B2 PuTe
functional: SevenNet-0 (machine-learned potential)
Hill shear modulus: 11.75 GPa
Young's modulus (Voigt–Reuss–Hill average): 33.18 GPa
elastic stiffness coefficient c11: 102.0 GPa
elastic stiffness coefficient c12: 43.72 GPa
elastic stiffness coefficient c44: 5.71 GPa
Poisson's ratio (Voigt–Reuss–Hill average): 0.412